Simulation summary

bare Ru(0001), surface Ru atom (bonded to 9 Ru, and to S of the adsorbate; level with the adsorbate-free surface's top heavy atom; one of 2 alike) beside reacted SOCl2 (split into OS (on Ru) and 2 × Cl (on Ru)), coverage 0.99 per nm² by r²SCAN+rVV10 (remark: other products may be lower) => shortest bond length Ru-Ru 2.62 Å, longest bond length Ru-Ru 2.74 Å, bond length Ru-S (to the adsorbate) 2.31 Å